Calculated properties

BN (Fmm2) | GFN1-xTB (tight binding) | energy relative to wurtzite: 92.73 meV/atom
SiC (No. 194) | GFN1-xTB (tight binding) | energy relative to wurtzite: 827.2 meV/atom
ZnSe (No. 194) | LAK | energy relative to wurtzite: 422.1 meV/atom
cubic CdS (No. 216) | DFT (PBE) | energy relative to wurtzite: 1.10 meV/atom
rock-salt ZnO (Fm-3m) | DFT-LDA (remark: doubtful: it includes the strain energy of another functional's geometry) | energy relative to wurtzite: 108.1 meV/atom
rock-salt BeO | DFT-LDA | energy relative to wurtzite: 426.8 meV/atom
CdTe (No. 194) | MACE-MPA-0 (machine-learned potential) | energy relative to wurtzite: 205.5 meV/atom
ZnTe (No. 160) | PET-OMat-S (machine-learned potential) | energy relative to wurtzite: -1.75 meV/atom
zinc-blende CdSe (F-43m) | AM05 (remark: doubtful: it includes the strain energy of another functional's geometry) | energy relative to wurtzite: -1.14 meV/atom